Simulation summary

HgZnS2 [Pmn21], (010) surface, 8.0 Å film by r²SCAN+D3(BJ)+SOC (remark: doubtful: it includes the strain energy of another functional's geometry) => surface energy γ 0.4 J m⁻²
(0 0 1) Sc₃MnC₃ surface [Cmcm], 11.7 Å film by PBEsol => surface energy γ 1.5 J m⁻²
(0 0 1) Ba₂CuO₄ surface [I4/mmm], 6.4 Å film by SevenNet-l3i5 (machine-learned potential) => surface energy γ 0.3 J m⁻²
(0001) In₂Sn₇ surface [P-31m], 8.6 Å film by PBEsol => surface energy γ 0.4 J m⁻²
(0 1 0) Pd₈GaTe₂ surface [P-1], 12.0 Å film by r²SCAN => surface energy γ 0.9 J m⁻²
TcP3 [Pnma], (010) surface, 7.7 Å film by r²SCAN+SOC (remark: doubtful: it includes the strain energy of another functional's geometry) => surface energy γ 1.6 J m⁻²
(0 0 1) Ca₂W₂N₅ surface [C2/m], 5.7 Å film by r²SCAN+D3(BJ) => surface energy γ 1.1 J m⁻²
RbAgHgTe2 [C2/m], (100) surface, 13.7 Å film by r²SCAN => surface energy γ 0.2 J m⁻²
B2NP [Pmn21], (100) surface, 12.9 Å film by r²SCAN+D3(BJ)-ATM => surface energy γ 0.1 J m⁻²
(1 0 0) Pd₂In₃ surface [P4/mbm], 7.3 Å film by r²SCAN => surface energy γ 0.9 J m⁻²
(1 1 0) ScPt₂Zn surface [P4/mmm], 9.3 Å film by HSE06 (remark: doubtful: it includes the strain energy of another functional's geometry) => surface energy γ 1.2 J m⁻²
dinickel silicide (Ni₂Si) [P4/nmm], (1 0 0) slab, 15.3 Å film by HSE06 (remark: doubtful: it includes the strain energy of another functional's geometry) => surface energy γ 2.0 J m⁻²
(1 1 1) CuSn₂ surface [Fm-3m], 7.4 Å film by HSE06 (remark: doubtful: it includes the strain energy of another functional's geometry) => surface energy γ 0.4 J m⁻²
MnPd4Al5 [P4/mmm], (110) surface, 4.3 Å film by SevenNet-0 (machine-learned potential) => surface energy γ 1.3 J m⁻²
(1 0 0) BaAgBiS₃ surface [P2₁/m], 8.2 Å film by HSE12 (remark: doubtful: it includes the strain energy of another functional's geometry) => surface energy γ 0.4 J m⁻²
In5P2As3 [I-4m2], (100) surface, 8.5 Å film by PBEsol => surface energy γ 0.6 J m⁻²
(1 0 0) Fe₁₀Si surface [C2/m], 14.9 Å film by PBEsol => surface energy γ 3.2 J m⁻²
(0 0 1) ZrTa₅Ru₆ surface [P2/m], 13.6 Å film by HSE06 (remark: doubtful: it includes the strain energy of another functional's geometry) => surface energy γ 2.4 J m⁻²
(0001) Zr₃NO surface [R-3], 20.8 Å film by HISS (remark: doubtful: it includes the strain energy of another functional's geometry) => surface energy γ 1.9 J m⁻²
(0 0 1) HfAuIn surface [Cmcm], 8.4 Å film by r²SCAN => surface energy γ 1.3 J m⁻²
(1 1 0) Ba₂Ca₃Ag₂ surface [C2/m], 8.4 Å film by r²SCAN => surface energy γ 0.5 J m⁻²
(11-20) SrBeAsH surface [P3m1], 4.0 Å film by SevenNet-0 (machine-learned potential) => surface energy γ 0.6 J m⁻²
(11-20) Sr₂AuN surface [R3m], 7.6 Å film by HSE06 => surface energy γ 0.6 J m⁻²
(11-20) NiAs-type titanium monoselenide surface, 8.4 Å film by WC (remark: doubtful: it includes the strain energy of another functional's geometry) => surface energy γ 1.2 J m⁻²
(1 1 0) Fe₂Ir₃Zn surface [P4/mmm], 3.8 Å film by PBEsol => surface energy γ 2.9 J m⁻²
A-type Y2O3 [P-3m1], (10-11) surface, 22.1 Å film by OFR2 (remark: doubtful: it includes the strain energy of another functional's geometry) => surface energy γ 2.1 J m⁻²; vs measured: Y2O3 (cubic, Ia-3): mean surface energy 1.66 J/m² (surface enthalpy)
(0 1 0) ordered Cd₀.₆Zn₀.₄Se₀.₄Te₀.₆ surface [Imm2], 8.7 Å film by r²SCAN => surface energy γ 0.3 J m⁻²
Ca2BiAs [P4/mmm], (110) surface, 12.5 Å film by LDA (VWN) (remark: doubtful: it includes the strain energy of another functional's geometry) => surface energy γ 0.6 J m⁻²
(1 1 0) TiTa₂ surface [I4/mmm], 9.3 Å film by HSE06 (remark: doubtful: it includes the strain energy of another functional's geometry) => surface energy γ 2.3 J m⁻²
(1 1 0) ordered ScAs₀.₅Sb₀.₅ surface [P4/mmm], 8.4 Å film by WC (remark: doubtful: it includes the strain energy of another functional's geometry) => surface energy γ 0.7 J m⁻²
(11-20) SrInAlGe₂ surface [P3m1], 8.7 Å film by PBEsol+D3 (remark: doubtful: it includes the strain energy of another functional's geometry) => surface energy γ 0.9 J m⁻²
(11-20) Co₄NiAl₃ surface [R3m], 3.9 Å film by r²SCAN (remark: doubtful) => surface energy γ 1.8 J m⁻²